DFT results

## zincblende AsGa (space group F4̄3m), Taᵢ center, charge +2, spin 3/2, about Td symmetry, nucleus: As with 4 Ga at 2.48 to 2.54 Å and 1 Ta at 2.84 Å, 2.84 Å from the atom with the most spin, mean of 6 alike
r2SCAN on HSE06 geometries results
C_Q(⁷⁵As): -27.1 MHz
spin-up minus spin-down electron count in the atom's Voronoi cell: 0.109 electrons

## wurtzite GaN, As_N-Ca_Ga associate, charge 0, spin 1/2, about C3v symmetry, nucleus: As with 3 Ga at 2.28 Å and 1 Ca at 2.63 Å, part of the defect and with the most spin
HSE06 hybrid DFT results
C_Q(⁷⁵As): 239 MHz
η_Q: 0.00
spin-up minus spin-down electron count in the atom's Voronoi cell: 0.606 electrons
s contribution to the site's PAW-sphere spin magnetisation: 0.006 electrons
atomic p spin population ρ_p (PAW sphere): 0.345 electrons
d-orbital spin population in the atom's PAW sphere: 0.001 electrons